DFT results

Compound, Space group, Method, Mean atomic volume [Å3/atom]
rhombohedral Cd2YBiO6, "R3, no. 146", r²SCAN+rVV10, 13.8
monoclinic MgSiPSb, "Cc, no. 9", DFT (PBEsol), 24.8